{"compound": "bare Cu(100) substrate", "system": "ordered monolayer of the thiol C12H10S (R-SH → RS* + ½ H2, R = biphenyl-4-yl), grafting density 3.94 molecules/nm², 2 per simulation cell", "method": "BEEF-vdW on rev-vdW-DF2 geometries", "remark": "not checked against measurements; without the metal adatoms that real thiolates bind", "ΔE_rxn per molecule (vs uncoated surface + gas, negative if favourable) [eV]": -1.71}